## Y$_2$CoRuGa intermetallic (space group Imm2)
r2SCAN results
distance between the nearest cobalt and ruthenium atoms: 2.44 Å
distance between the nearest cobalt and gallium atoms: 2.51 Å
distance between the nearest yttrium and cobalt atoms: 2.95 Å